Calculated properties

Formula & Symmetry & Case & Method & Remark & Result \\
\hline
Cs2CaCd2S4 & C2/m & - & hybrid DFT (HSE06) & - & calculated widest gap near the Fermi level 2.994 eV; calculated gap between filled and empty levels 2.994 eV \\
NbS3SeW & - & 2D form & HSEsol+SOC & - & density of states within about 0.4 eV of the Fermi level 0.292 states/eV per atom \\
CCrMn2 & Cmcm & (110) surface plane, 12.6 Å film & DFT-PBEsol & doubtful & work function 4.26 eV \\
Al4Au3Ca2Mg & P-4m2 & neutral Mg antisite on the Al site (site 2 of 3), 30-atom cell, from the pure elements & hybrid DFT (HSE06) & doubtful: it includes the strain energy of another functional's geometry & formation energy 0.24 eV \\
B2Nb3Ru5 & P4/mbm & neutral interstitial O, 40-atom cell & DFT-PBEsol & - & density of states within about 0.4 eV of the Fermi level 0.336 states/eV per atom \\
B3CCr8 & P422 & - & r²SCAN-L & - & volume 9.1 Å³ per atom \\
Cd2CsRb3Sn2 & Pm & neutral Sn vacancy (8-fold site), 32-atom cell & DFT (r2SCAN) & - & mean outward shift of the defect site's first shell of neighbours -0.162 Å; largest shift of a host atom 0.247 Å \\
OSi10Sr10 & C2/m & - & DFT (r2SCAN) & doubtful: a label or description may not fit the structure that was computed & lattice constant a 18.52 Å \\